{"formula": "Li2UP2", "sg": "P-3m1, trigonal", "xc": "r2SCAN+rVV10", "remark": "the magnetic order is undecided", "net spin moment [μB/atom]": 0.40}
{"formula": "Ba3GaN3", "sg": "P63/m, hexagonal", "case": "temperature: 900, bands: hse06, carriers: electrons, doping: 19", "xc": "strained cells' stresses (r2SCAN)", "longitudinal elastic constant supplied to AMSET [GPa]": 74}